* ZrNbV2Ge2 (P4mm): PET-OMat-S (machine-learned potential) lowest zone-center optical phonon frequency (negative if imaginary) 109.2 cm-1